DFT results

crystal	symmetry	system	theory	result
hexagonal AsC2Mn4Ni	P-6m2	+0.8% equibiaxial strain in (11-20)	MACE-MPA-0 (machine-learned potential)	strain energy per atom 0.697 meV per atom; mean in-plane normal stress in the tension-positive convention 1.302 GPa
trigonal HfSeTe	P3m1	-	rVV10	N(E) within ~0.2 eV of E_F 0.185 states/eV per atom; ⟨v_F⟩ 3.233 10⁵ m/s; Hill-averaged shear modulus G_H 20.02 GPa; aggregate Young's modulus Y (VRH) 49.50 GPa; C11 85.50 GPa; C12 17.78 GPa